We ran harmonic transition-state theory on RPBE//rev-vdW-DF2 on SiH₄* → SiH₃* + H* on Mo(110) precovered with 5.3 Cl/nm² (1.12 nm² surface supercell) (remark: the layer rearranges into a higher form than its reference, and a lower one may exist) and found that its log10 of the site-normalized backward rate constant in s⁻¹ at unit coverages, 300 °C is 7.7 and its common logarithm of the reaction probability per surface collision from the gas phase at 300 °C, layer blocking not included is 0.0.